vacant N site near the boundary between Al2SiO5 and GaN(0001), 1.5 Å into GaN from interface 1, Ga-face GaN (0001) / Al2SiO5, 4-fold Ga coordination by DFT-HSE06 (remark: one site in one model; the defect moves or rebonds away from this site; includes a wider rearrangement of the stack; not converged with the cell's size; this method missed its lab check) → effective U for charge state +2 -0.60 eV, effective U for charge state +1 1.36 eV
hexagonal gallium nitride, H-S pair (H_{i}–S_{N}), global-minimum configuration found for each charge state by DFT-HSE06 (remark: the pair may not be bound; not checked against measurements) → (+2/0) transition level above the valence band 2.19 eV, dε(+2/0)/dP, referenced to the VBM -4 meV/GPa, rate of change with pressure of EC − ET for the (+2/0) level 42 meV/GPa